DFT results

PBE run on TiZn (Pm-3m, No. 221), in the MnZn lattice finished: calculated VBM–CBM gap = 0.0 eV
PBEsol run on Mn2SiSn (P-6m2, No. 187) finished: total magnetic moment per atom = 0.9 μB per atom
PBE+D3(BJ) run on Br2NaO8Rb (R3m, No. 160) finished: density = 2.578 g/cc, mean nearest-neighbour distance = 1.840 Å, a = 5.729 Å, length of lattice vector c = 26.94 Å, ⟨dNN⟩ (Br site, 4-fold coordination) = 1.659 Å
r2SCAN run on rock-salt yttrium monoantimonide (Fm-3m, No. 225), in the YBi lattice (remark: without LO-TO splitting) finished: maximum zone-center phonon frequency (no LO-TO splitting) = 141 1/cm
r2SCAN+D3(BJ) run on MoS8SnW2 (P3m1, No. 156), -2% axial strain in the [11-20] direction finished: a = 3.268 Å, length of lattice vector c = 24.65 Å, density = 6.193 g/cc, mean nearest-neighbour distance = 2.435 Å, smallest first-neighbour distance of tungsten = 2.416 Å, longest W–neighbour distance in the first coordination sphere = 2.436 Å
PBEsol run on K4NiPt (R-3m, No. 166), +2% axial strain in the [1-100] direction finished: ΔE vs. the undeformed cell = 0.558 meV/atom, uniaxial stress (tension positive) = 0.266 GPa
rigid-ion Morse (force field) run on Ba3Sn2O7 (I4/mmm) (remark: without LO-TO splitting) finished: maximum zone-center phonon frequency (no LO-TO splitting) = 674 1/cm
PBEsol run on Ba3Hf2O9Sn (P4/mmm, No. 123) finished: enthalpy of formation = -3.1 eV/atom
revTPSS run on CaGe2 (calcium digermanide) (P-3m1, No. 164) finished: atomic volume = 23 Å3/atom
revPBE run on Co2Fe3Pd (P4/mmm, No. 123), in the Fe3Co2Ni lattice finished: total magnetic moment per atom = 2.1 μB per atom
PBE+D3(BJ) run on S7Se3Sn5 (P3m1, No. 156), ordered, space group P3m1, 10% unlike pairs finished: density = 5.010 g/cc, mean nearest-neighbour distance = 2.621 Å, a = 3.715 Å, length of lattice vector c = 29.25 Å
LDA run on MoS3SeW, 2D sheet, uniaxially strained in-plane by +1.6%, normal to a shortest lattice vector, remaining dimensions unchanged (remark: doubtful) finished: electron affinity (EA) = 4.6 eV